First-principles data

[DFT-LDA] HfAlC2 (P4/mmm): elastic stiffness coefficient c13 = 119.6 GPa, elastic stiffness coefficient c33 = 389.5 GPa, elastic stiffness coefficient c44 = 90.43 GPa, Poisson's ratio (Voigt–Reuss–Hill average) = 0.273, longitudinal sound velocity vl (polycrystalline) = 6.639 km s⁻¹, polycrystalline transverse sound velocity = 3.712 km s⁻¹